Simulation summary

[optB88-vdW] VMo3S8 in Imm2: V/N = 18.2 Å^3/atom
[r²SCAN] InBAsSb in P3m1: enthalpy of formation = 0.13 eV atom⁻¹
[PET-OMAD-S (machine-learned potential)] Si7C in P-43m, +2% uniaxial deformation along [001]: V/N = 17.3 Å^3/atom
[PBE] Sr2TlAsI2 in P-6m2, +0.75% equibiaxial strain in (0001): frequency of the lowest Γ-point optical mode (negative values denote imaginary frequencies) = 30.55 cm-1
[PBEsol] ordered W0.75Mo0.25Si2 in C2/m: unit-cell edge length a = 12.39 angstrom, b-axis lattice constant = 3.200 angstrom, lattice parameter c = 8.449 angstrom, mass per unit volume = 9.034 g/cm3, mean NN distance = 2.591 angstrom, ∠(a, c) of the conventional cell = 106.8 degrees
[PBE] Mn4FeNiB4 in C2/m: N(E) within ~0.2 eV of E_F = 0.863 states/eV per atom, electron spin polarization in an energy window around E_F = 14.07 %, largest on-site spin moment = 1.769 μB
[r²SCAN] Sn2TiGeS4Se4 in C2: hole effective mass m_h* harmonically averaged over directions = 0.856 m₀
[PET-MAD-S 1.6 (machine-learned potential)] ordered PdSi0.5Ge0.5 in P21, -2% uniaxial deformation along [010]: V/N = 15.4 Å^3/atom